Computed values

GaAlAsSb (space group Pmc21), -0.5% biaxial strain in the (100) plane by DFT-HSE06 (remark: without LO-TO splitting) → highest zone-center phonon 360 cm⁻¹
TiAl3-type Pd3In (space group I4/mmm), +2% biaxial strain in the (110) plane by DFT-HSE06 (remark: without LO-TO splitting) → highest zone-center phonon 189 cm⁻¹
In3GaP2Sb2 (space group C2) by MACE-MPA-0 (machine-learned potential) (remark: without LO-TO splitting) → highest zone-center phonon 316 cm⁻¹
In4Al2NSbAs4 (space group Pm), +1.5% uniaxial strain along [100] by PET-MAD-S 1.6 (machine-learned potential) (remark: without LO-TO splitting) → highest zone-center phonon 486 cm⁻¹
Rb2PdAsP (space group P21/m), +1.2% biaxial strain parallel to (001) by DFT-PBEsol (remark: without LO-TO splitting) → highest zone-center phonon 400 cm⁻¹
GaSBr (space group C2/m) by PET-OMat-S+D3(BJ) (machine-learned potential) (remark: without LO-TO splitting) → highest zone-center phonon 353 cm⁻¹
Cd6SSe2Te3 (space group P3m1) by Stillinger-Weber (force field) (remark: without LO-TO splitting) → highest zone-center phonon 342 cm⁻¹
Rh6ZnGaSn4 (space group P6/mmm) by DFT-HSE06 (remark: without LO-TO splitting) → highest zone-center phonon 301 cm⁻¹
Sc3HfGa2C2 (space group P3m1) by DFT-PBEsol (remark: without LO-TO splitting) → highest zone-center phonon 551 cm⁻¹
Rh2CuPb (space group Fm-3m) by DFT-HSE06 (remark: without LO-TO splitting) → highest zone-center phonon 188 cm⁻¹
Sr2Bi2O7 (space group Imma), -0.5% biaxial strain parallel to (010) by MACE-MPA-0 (machine-learned potential) (remark: without LO-TO splitting) → highest zone-center phonon 643 cm⁻¹
SrGeSeO6 (space group P312), at the lattice parameters of SrGeTeO6 by DFT-r2SCAN (remark: without LO-TO splitting) → highest zone-center phonon 704 cm⁻¹